Computed values

## tricarbonyl(2,3-dimethylbutadiene)ruthenium adsorbed on bare W(110), coverage 0.88 per nm², intact
r²SCAN+rVV10 results
remark: at best metastable, as a reacted form is lower in r2SCAN+rVV10
length of the shortest adsorbate-to-surface Ru-W bond: 2.73 Å
length of the shortest adsorbate-to-surface C-W bond: 2.16 Å
length of the shortest adsorbate-to-surface O-W bond: 2.13 Å
largest C-O bond length change, adsorbed minus free molecule: 0.220 Å
largest Ru-C bond length change, adsorbed minus free molecule: 0.109 Å
maximum change in C–C bond length upon adsorption: -0.015 Å